r2SCAN meta-GGA predicts that Zr6TiN6H2 in R-3m has a volumetric mass density of 6.80 g/cm³, a signed distance to the hull of all other phases (positive above) of 33 meV per atom and a density of states at the Fermi level of 0.20 per eV per atom.
r2SCAN meta-GGA gives CaLaAgSeS₂ (101) in Pnma, no. 62 an E_vac − E_VBM of 5.44 eV.
r2SCAN+D4 gives W₂SeS₃ in P6̄m2, no. 187 a lattice thermal conductivity along the a axis at 300 K from the Boltzmann transport equation with r2SCAN of 150.36 W/m·K, a lattice contribution to the thermal conductivity along b at 300 K (Boltzmann transport, r2SCAN meta-GGA) of 150.36 W/m·K, a c-axis κ_lat at 300 K from first-principles Boltzmann transport (r²SCAN) of 1.13 W/m·K, a four-phonon contribution to the total scattering rate of heat-carrying phonons at 300 K (BTE, r2SCAN) of 4.0 %, a thermal-conductivity-weighted median phonon mean free path at 300 K from r2SCAN BTE calculations of 321.3 nm and an isotopically pure average lattice thermal conductivity at 300 K (r2SCAN, BTE) of 129.98 W/m·K.
r2SCAN meta-GGA predicts that Li₄Al₃Te₆I in R3, no. 146 has a volumetric mass density of 3.91 g/cm³, a signed distance to the hull of all other phases (positive above) of 3 meV per atom and a cohesive energy (E_coh) of 3.21 eV per atom.